Computed values

crystal	case	theory	work function Φ [eV]
NbMo2Al8	(100) film, about 14 Å thick (on the ordered crystal's own axes), with Cu for the outermost Al	PBEsol	4.54